- WTaTe<sub>4</sub>, isolated sheet, biaxial strain ε<sub>∥</sub> = -0.75%: PBE calculated band gap 0.00 eV
- Ga4SeS3 in P3m1, +1.2% uniaxial strain along [1-100]: LDA calculated band gap 1.05 eV
- cuprite Cu<sub>2</sub>O: PBEsol calculated band gap 0.53 eV [measured: band gap = 2.0 eV (0 K)]
- SnZn3O4 in Cm: rSCAN calculated band gap 1.00 eV